First-principles data

Calculations on CuMn₂Se₄ in Fd3̄m, #227 with PBEsol yield an average DOS within approximately ±0.4 eV of the Fermi level of 0.645 states/eV per atom, a degree of spin polarisation around EF of -36.37 % and a highest spin magnetic moment among all atomic sites of 2.561 μB.
Calculations on VCr₃ in Cmcm, #63 with r2SCAN yield an average DOS within approximately ±0.4 eV of the Fermi level of 0.583 states/eV per atom.
With r2SCAN, we obtain for Mn₃FeCo₄ in P4/mmm, #123 an average DOS within approximately ±0.4 eV of the Fermi level of 0.651 states/eV per atom, a degree of spin polarisation around EF of 53.99 % and a highest spin magnetic moment among all atomic sites of 3.181 μB.
With r²SCAN-L, we obtain for Ti2Te in I4/mmm an average DOS within approximately ±0.4 eV of the Fermi level of 0.885 states/eV per atom.
Calculations on a neutral Zn vacancy defect (v_Zn) (site 1 of 4) in SrCa₃Zn₈ in P3m1, #156 (36-atom cell) with AM05 yield an average DOS within approximately ±0.4 eV of the Fermi level of 0.511 states/eV per atom.
With r2SCAN, we obtain for a substitutional C impurity at the N site (C_N) (site 3 of 3) in Hf₅NbN₆ in P6̄m2, #187 (1 in 24) an average DOS within approximately ±0.4 eV of the Fermi level of 0.250 states/eV per atom.
With HSE06, we obtain for a substitutional Pb impurity at the In site (Pb_In) (next to 2 Ir) in BaIrIn₄ in Pmma, #51 (1 in 16) an average DOS within approximately ±0.4 eV of the Fermi level of 0.234 states/eV per atom.
Calculations on LaPdIn4 in Cmcm with r2SCAN yield an average DOS within approximately ±0.4 eV of the Fermi level of 0.348 states/eV per atom.
Calculations on a neutral Pd vacancy defect (v_Pd) (4-fold site) in Sr₂PtPd₃Si₄ in C222, #21 (30-atom cell) with PBEsol yield an average DOS within approximately ±0.4 eV of the Fermi level of 0.462 states/eV per atom.
Calculations on IrPt2Al4 in C2/m with optPBE-vdW yield an average DOS within approximately ±0.4 eV of the Fermi level of 0.152 states/eV per atom.
With HSE06, we obtain for a neutral Ga vacancy defect (v_Ga) in Zr₄GaSb in P4/mcc, #124 (24-atom cell) an average DOS within approximately ±0.4 eV of the Fermi level of 0.473 states/eV per atom.
With OFR2, we obtain for SrTcO₃ in Imma, #74 an average DOS within approximately ±0.4 eV of the Fermi level of 0.659 states/eV per atom.